## TaGe (R-3m)
LDA results
remark: doubtful: it includes the strain energy of another functional's geometry
heat of formation: 0.47 eV per atom

## rhombohedral InGaSeTe (R3m), ε<sub>biax</sub> = +1.5% in the (0001) plane
LDA results
remark: doubtful: the gap is so narrow that the bands may be crossed or inverted
computed energy band gap: 0.13 eV

## orthorhombic Ni<sub>2</sub>ZnGa (Pmm2), [001] axis strained uniaxially by +1.5%
PBE results
computed energy band gap: 0.00 eV

## hexagonal NbSiC<sub>2</sub> (P6<sub>3</sub>mc)
WC results
atomic volume: 12.2 Å^3/atom

## monoclinic Ti<sub>3</sub>Hf<sub>2</sub>C<sub>2</sub>N<sub>3</sub> (Cm)
SevenNet-0 (machine-learned potential) results
lowest zone-center optical phonon frequency (negative if imaginary): 96.12 cm^-1

## rhombohedral PbCdSiTe<sub>4</sub> (R3m)
rev-vdW-DF2 results
heat of formation: -0.14 eV per atom

## trigonal InGaAs<sub>2</sub> (P3m1)
HSE06 results
computed minimum direct band gap: 0.194 eV
measured: Ga0.5In0.5As (alloy, F-43m): band gap = 0.75 eV

## rhombohedral YSc<sub>3</sub>Al<sub>3</sub>N<sub>7</sub> (R3m)
PET-OMAD-S (machine-learned potential) results
heat of formation: -1.64 eV per atom

## orthorhombic HfPdSi<sub>2</sub> (Pmma)
PBE results
electronic DOS in a window of about ±0.2 eV centered on the Fermi energy: 0.481 states/eV per atom

## orthorhombic PbAl<sub>2</sub>S<sub>4</sub> (Cccm), ε<sub>biax</sub> = +2% in the (001) plane
r2SCAN results
directional harmonic mean hole mass ⟨1/m<sub>h</sub>*⟩⁻¹: 0.801 mₑ

## orthorhombic Li<sub>2</sub>GeVO<sub>4</sub> (Pmn2<sub>1</sub>)
r2SCAN results
largest local magnetic moment (spin contribution): 2.630 μB

## hexagonal InAlO<sub>3</sub> (P6<sub>3</sub>/mmc), ε<sub>biax</sub> = +0.5% in the (0001) plane
PBEsol results
energy difference ΔE with respect to the unstrained lattice: 0.465 meV atom⁻¹
half-trace of the in-plane stress tensor (compression negative): 1.600 GPa

## ZnSnO<sub>2</sub>, isolated sheet
PBE+D3(BJ) results
remark: doubtful
valence band maximum below the vacuum level: 4.07 eV

## monoclinic WRu<sub>3</sub>O<sub>8</sub> (P2/m)
revTPSS results
remark: doubtful: it includes the strain energy of another functional's geometry
heat of formation: -1.19 eV per atom

## tetragonal BaSrTi<sub>2</sub>O<sub>6</sub> (P4/mmm), at p = 12 GPa
LDA results
computed energy band gap: 1.84 eV
measured: Ba0.5Sr0.5TiO3 (alloy, Pm-3m): optical gap = 3.96 eV (film)

## orthorhombic GeSiO<sub>4</sub> (C222<sub>1</sub>)
r2SCAN+rVV10 results
CBM effective mass: 0.59 mₑ

## cubic LaPd<sub>3</sub>Se<sub>4</sub> (Pm-3n), ε<sub>biax</sub> = +0.75% in the (110) plane
PBE results
atomic volume: 22.7 Å^3/atom

## 4H-SiC (P6<sub>3</sub>mc), [0001] axis strained uniaxially by +1%
PET-OMat-S (machine-learned potential) results
energy difference ΔE with respect to the unstrained lattice: 1.676 meV atom⁻¹
uniaxial stress (tension positive): 5.111 GPa

## Mo2S3Se, sheet
r2SCAN+rVV10 results
valence band maximum below the vacuum level: 5.97 eV

## half-Heusler YNiBi (F-43m)
PBE results
atomic volume: 22.7 Å^3/atom

## trigonal ZrTiVN<sub>3</sub> (P3m1), in the ZrTiNbN<sub>3</sub> lattice
PBEsol results
electronic DOS in a window of about ±0.2 eV centered on the Fermi energy: 0.540 states/eV per atom

## trigonal CdMgSSe (P3m1)
WC results
atomic volume: 25.3 Å^3/atom

## cubic La<sub>2</sub>RuAlO<sub>6</sub> (Fm-3m)
SevenNet-0 (machine-learned potential) results
lowest zone-center optical phonon frequency (negative if imaginary): -204.7 cm^-1

## hexagonal Re<sub>3</sub>N<sub>2</sub>S<sub>3</sub> (P-62m)
PBEsol results
computed energy band gap: 0.00 eV